compound  symmetry  case  functional  formation energy per atom [eV per atom]
TaSi  Cmcm, orthorhombic  -  DFT (r2SCAN)  -0.44
MgV3O8  P21/c, monoclinic  -  r2SCAN+U  -2.52
Ba2NbVO6  I4/mmm, tetragonal  -  DFT (r2SCAN)  -3.12
Rb2Pd(BrO3)6  R-3, rhombohedral  -  DFT (r2SCAN)  -0.15
K16Na16SnO3(TeO3)15  P3, trigonal  -  DFT (r2SCAN)  -1.58
Hf4Bi3Sb  P4mm, tetragonal  no spin  r2SCAN+rVV10  -0.32
α-NbPt3  -  -  r2SCAN+rVV10  -0.73
Ba12La8Ti8TaNb7O60  P3m1  -  DFT (r2SCAN)  -3.39
Mg5Ir3O12  P-62m  -  DFT (r2SCAN)  -1.79
MnFeB  Ima2  -  DFT (r2SCAN)  -0.23
beta-tin Ge  -  -  r2SCAN+rVV10  0.32
LaCeNiPt  Amm2  -  DFT (r2SCAN)  -0.74
Ti7Te  Fm-3m, cubic  -  DFT (PBEsol)  -0.15
BiInO4  P2/c, monoclinic  -  DFT (r2SCAN)  -1.30
Zn5In2S8  I-4m2, tetragonal  -  DFT (r2SCAN)  -0.89
Y11AuF36  P1, triclinic  -  DFT (r2SCAN)  -4.15